Computed values

RbLaNb6Cl18 [R3, #146]
functional: r²SCAN+rVV10
mean atoms-in-molecules (AIM) charge on Rb: 0.89 e
mean atoms-in-molecules (AIM) charge on La: 2.13 e
mean atoms-in-molecules (AIM) charge on Nb: 1.39 e
mean atoms-in-molecules (AIM) charge on Cl: -0.63 e

Sr2SiO3Cl2 [I4/m, #87]
functional: r2SCAN meta-GGA
mean atoms-in-molecules (AIM) charge on Sr: 1.66 e
mean atoms-in-molecules (AIM) charge on Si: 3.32 e
mean atoms-in-molecules (AIM) charge on O: -1.66 e
mean atoms-in-molecules (AIM) charge on Cl: -0.83 e

RuAlSi [P-1, #2]
functional: r2SCAN meta-GGA
mean atoms-in-molecules (AIM) charge on Ru: -1.84 e
mean atoms-in-molecules (AIM) charge on Al: 2.01 e
mean atoms-in-molecules (AIM) charge on Si: -0.17 e

NbCoZn2 [F-43m, #216]
functional: r2SCAN meta-GGA
mean atoms-in-molecules (AIM) charge on Nb: 0.91 e
mean atoms-in-molecules (AIM) charge on Co: -0.67 e
mean atoms-in-molecules (AIM) charge on Zn: -0.12 e

Ba2SrUO6 [R-3]
functional: r2SCAN meta-GGA
mean atoms-in-molecules (AIM) charge on Ba: 1.58 e
mean atoms-in-molecules (AIM) charge on Sr: 1.60 e
mean atoms-in-molecules (AIM) charge on U: 2.93 e
mean atoms-in-molecules (AIM) charge on O: -1.28 e

AuSn2Sb [R3m, #160]
functional: r²SCAN+rVV10
mean atoms-in-molecules (AIM) charge on Au: -0.81 e
mean atoms-in-molecules (AIM) charge on Sn: 0.55 e
mean atoms-in-molecules (AIM) charge on Sb: -0.30 e

GeB2O3F2 [P31m, #157]
functional: r²SCAN+rVV10
mean atoms-in-molecules (AIM) charge on Ge: 1.48 e
mean atoms-in-molecules (AIM) charge on B: 2.46 e
mean atoms-in-molecules (AIM) charge on O: -1.56 e
mean atoms-in-molecules (AIM) charge on F: -0.86 e

Ti8Si2C3N3 [P-3m1, #164]
functional: r2SCAN meta-GGA
mean atoms-in-molecules (AIM) charge on Ti: 1.66 e
mean atoms-in-molecules (AIM) charge on Si: -1.09 e
mean atoms-in-molecules (AIM) charge on C: -1.86 e
mean atoms-in-molecules (AIM) charge on N: -1.85 e

CaPd12B4 [Im-3, #204]
functional: r2SCAN meta-GGA
mean atoms-in-molecules (AIM) charge on Ca: 1.35 e
mean atoms-in-molecules (AIM) charge on Pd: -0.18 e
mean atoms-in-molecules (AIM) charge on B: 0.21 e

K2TiO2Se [C2/c, #15]
functional: r2SCAN meta-GGA
mean atoms-in-molecules (AIM) charge on K: 0.82 e
mean atoms-in-molecules (AIM) charge on Ti: 2.13 e
mean atoms-in-molecules (AIM) charge on O: -1.25 e
mean atoms-in-molecules (AIM) charge on Se: -1.27 e

MgRuSn4 [I4/mcm]
functional: r2SCAN meta-GGA
mean atoms-in-molecules (AIM) charge on Mg: 1.58 e
mean atoms-in-molecules (AIM) charge on Ru: -1.09 e
mean atoms-in-molecules (AIM) charge on Sn: -0.12 e

Hg2TeS [P-4m2, #115]
functional: r²SCAN+rVV10
mean atoms-in-molecules (AIM) charge on Hg: 0.38 e
mean atoms-in-molecules (AIM) charge on Te: -0.15 e
mean atoms-in-molecules (AIM) charge on S: -0.60 e